Benchmark for Ba2DyNbO6 (Fm-3m)

### Density
| source | value | notes |
|---|---|---|
| r2SCANh | 6.91 g/cm³ | calculated |
| r2SCAN meta-GGA | 6.86 g/cm³ | calculated |
| lab | 6.89 g/cm³ | - |

### Lattice constant a
| source | value | notes |
|---|---|---|
| DFT (PBEsol) | 8.413 Å | calculated |
| lab | 8.453 Å | - |